Simulation summary

[r2SCAN+rVV10] isolated Cu adatom on Cu(100) with 0.25 ML I (remark: the added element's arrangement is assumed): distance to the nearest Cu atom (at its lowest site) = 2.44 Å, height above the clean surface's outermost atom (at its lowest site) = -0.42 Å, Bader charge (at its lowest site) = 0.20 e, magnitude of its Hirshfeld spin moment (at its lowest site) = 0.00 μB